Computed values

[SevenNet-0 (machine-learned potential)] CuGeF6 in #163: lowest optical phonon at the zone centre (negative if imaginary) = -31.97 cm⁻¹